* PdNi (Pmmn), (001) surface, 16.2 Å film: vdW-DF-cx N(E) within ~0.2 eV of E$_{F}$ 1.764 states/eV per atom, spin polarisation of the electronic states near the Fermi level -80.98 %, maximum site-projected spin moment 0.857 Bohr magnetons
* (001) scheelite-type silver perrhenate surface, film thickness 11.3 Å: SCAN E$_{vac}$ − E$_{CBM}$ 5.18 eV
* Pt2Se3S, sheet: GGA-PBE calculated energy gap 1.43 eV
* orthorhombic Si$_{6}$C$_{5}$Ge (Pmm2, no. 25), neutral V$_{\mathrm{C}}$ defect (site 1 of 3), supercell of 48 atoms: GGA-PBEsol N(E) within ~0.4 eV of E$_{F}$ 0.122 states/eV per atom
* GeSiO4 (Cmmm), under +1.6% of biaxial strain in the (001) plane ({001} on the underlying tetragonal axes): LDA calculated widest DOS gap near the Fermi level E$_{F}$ 2.277 eV, calculated HOMO-LUMO gap 2.277 eV
* Ga6TeSe3S2 (Cm), sheet, 3 layers: PBE+D3(BJ) cleaving energy 0.31 J m⁻²
* monoclinic Sc$_{3}$AlInN$_{5}$ (Cm, no. 8): HSE calculated energy gap 2.37 eV
* rhombohedral In$_{4}$AlN$_{2}$Sb$_{3}$ (R3m, no. 160): GGA-PBE calculated energy gap 0.00 eV